Crystal & Symmetry & Method & Result \\
\hline
GaZnMg2 & No. 123 & r2SCAN meta-GGA & CIELAB lightness L* 87; CIELAB red-green coordinate a* 3; CIE b* -7; C* 8 \\
Ga4InBa2Ge3 & No. 115 & r2SCAN meta-GGA & electron occupation of the 4s subshell per gallium atom 1.2; band center ε_4s − EF of occupied Ga states -6.42 eV; electron occupation of the 4p subshell per gallium atom 2.2; band center ε_4p − EF of occupied Ga states -3.86 eV; electron occupation of the 4s subshell per germanium atom 1.4; band center ε_4s − EF of occupied Ge states -8.61 eV \\